First-principles data

formula & case & method & remark & result \\
\hline
free-standing (111) slab of monoclinic (P21/c) Hf0.5Zr0.5O2 with 5 cation layers & alternating Hf and Zr planes, 3 H2O adsorbed per 49 Å² cell on each surface & one-shot HSE06 on r2SCAN+rVV10 orbitals and geometries & not checked against measurements; sensitive to the arrangement of H; the k-mesh can miss a band edge & electron affinity (from the bulk band edge, face with the higher vacuum level) 2.01 eV; electron affinity (from the bulk band edge, face with the lower vacuum level) 1.97 eV \\
slab model of the tetragonal HfO2 (001) surface (P42/nmc, free-standing, 4 cation layers) & bare slab, Miller indices for a 3.6 × 3.6 × 5.2 Å cell & r2SCAN+rVV10 & not checked against measurements; it may have no barrier to the lower form; only metastable; the k-mesh can miss a band edge & electron affinity (from the bulk band edge, mean of both faces) 3.01 eV \\